First-principles data

With r2SCAN, we obtain for Y4SrO6 in Cmcm a B0 of 135 GPa. With PBEsol, we obtain for Rh4CsGeSiAs in Pmmm a B0 of 65 GPa. With r2SCAN, we obtain for L10 PtCo a B0 of 230 GPa. Calculations on PdY in Pnma with r2SCAN yield a B0 of 90 GPa. With r2SCAN, we obtain for CoHfP in Pnma a B0 of 220 GPa. Calculations on La2Ni2O5 in C2/c with r2SCAN+U yield a B0 of 136 GPa. With r2SCAN+U+rVV10, we obtain for Cu15O16 in P-1 a B0 of 129 GPa. Calculations on InGaN2 in P3m1 with r2SCAN yield a B0 of 161 GPa.